## TaAs (P63/mmc)
DFT (PBE) results
remark: doubtful: it includes the strain energy of another functional's geometry
energy difference ΔE with respect to the I41md phase: 82.86 meV per atom

## NbP (F-43m)
SevenNet-l3i5 (machine-learned potential) results
energy difference ΔE with respect to the I41md phase: 868.2 meV per atom